Simulation summary

Within PBEsol, a (110)-oriented Br₃CsIn surface (Fm3̄m) (t_film = 16.1 Å) is found to have an electron affinity (EA) of 4.5 eV.
An ultrathin sheet of AgCrP₂S₆ (P2/c) (1-layer) was studied in HSE06 (remark: not the ground state), where its magnetic moment per atom equals 0.3 μB per atom.
a (110)-oriented Mo₂NbPt surface (Ama2) (t_film = 8.2 Å) was studied in PBEsol, where its work function φ equals 4.4 eV.
a (100)-oriented Ag₂Au₃Sn₂ surface (C2/m) (t_film = 9.9 Å) was studied in HSE06, where its work function φ equals 4.3 eV.